{"formula": "Al7 Cu1", "sg": "R-3m, #166", "xc": "revTPSS", "electronic density of states near the Fermi level (within about 0.2 eV) [states/eV per atom]": 0.372}
{"formula": "Hf2 N3 Ti2", "sg": "R3m, #160", "case": "keeping the Hf2Zr2N3 lattice", "xc": "DFT-r2SCAN", "electronic density of states near the Fermi level (within about 0.2 eV) [states/eV per atom]": 0.665}
{"formula": "Ag2 Al1 As1 Co2", "sg": "P3m1, #156", "case": "uniaxial strain ∥ [0001]: +3%", "xc": "DFT-PBE", "electronic density of states near the Fermi level (within about 0.2 eV) [states/eV per atom]": 0.703, "total energy per atom referenced to zero strain [meV atom⁻¹]": 2.257, "σ (uniaxial, tension positive) [GPa]": 1.531}
{"formula": "Ge2 Mo1 Si2 W1", "sg": "P4mm, #99", "case": "uniaxial strain ∥ [110]: +0.5%", "xc": "DFT-PBE", "electronic density of states near the Fermi level (within about 0.2 eV) [states/eV per atom]": 0.156, "total energy per atom referenced to zero strain [meV atom⁻¹]": 0.414, "σ (uniaxial, tension positive) [GPa]": 1.921}
{"formula": "Al1 Bi1 Cu6", "sg": "Pmm2, #25", "xc": "DFT-PBE", "electronic density of states near the Fermi level (within about 0.2 eV) [states/eV per atom]": 0.299}
{"formula": "As1 Nb1 P1 Ta1", "sg": "Imm2, #44", "case": "uniaxial strain ∥ [100]: +2%", "xc": "PW91", "remark": "doubtful", "electronic density of states near the Fermi level (within about 0.2 eV) [states/eV per atom]": 0.151}
{"formula": "CuInO2", "sg": "P4mm", "xc": "DFT-PBE", "electronic density of states near the Fermi level (within about 0.2 eV) [states/eV per atom]": 0.370, "mean Fermi velocity ⟨vF⟩ [10⁵ m/s]": 4.883}
{"formula": "Mo1 Nb1 S1 Se3", "sg": "P3m1, #156", "xc": "r2SCAN+rVV10", "electronic density of states near the Fermi level (within about 0.2 eV) [states/eV per atom]": 0.441}
{"formula": "Mo", "sg": "Fm-3m", "xc": "DFT-r2SCAN", "electronic density of states near the Fermi level (within about 0.2 eV) [states/eV per atom]": 1.190, "mean Fermi velocity ⟨vF⟩ [10⁵ m/s]": 5.649}
{"formula": "Pb1 Se4 W1", "sg": "P2/m, #10", "case": "keeping the SnWSe4 lattice", "xc": "DFT-PBEsol", "electronic density of states near the Fermi level (within about 0.2 eV) [states/eV per atom]": 0.370}
{"formula": "Nb", "sg": "Im-3m", "xc": "DFT-PBE", "electronic density of states near the Fermi level (within about 0.2 eV) [states/eV per atom]": 1.536, "mean Fermi velocity ⟨vF⟩ [10⁵ m/s]": 5.531, "Hill-averaged shear modulus GH [GPa]": 26.40, "aggregate Young's modulus Y (VRH) [GPa]": 75.32, "stiffness matrix element C11 [GPa]": 243.1, "stiffness matrix element C12 [GPa]": 134.2, "measured": "shear modulus 37 GPa, Young's modulus 100 GPa (bcc), C11 246 GPa (single crystal, 298 K, adiabatic), C12 132.9 GPa (bcc, 298 K)"}
{"formula": "CoAl7", "sg": "Cmmm", "xc": "DFT-PBEsol", "remark": "doubtful: the k-mesh, or the interpolation on it, may be too coarse", "electronic density of states near the Fermi level (within about 0.2 eV) [states/eV per atom]": 0.380}